DFT results

formula; symmetry; case; functional; calculated minimum direct band gap [eV]; measured
2H-SiC; P63mc; (11-20) surface, 9.2 Å film, hydrogen-capped; DFT-LDA; 2.696; bulk SiC (3C, F-43m): smallest direct gap = 5.8 eV (X5v-X1c critical point transition, assigned with band calculation, reflectivity)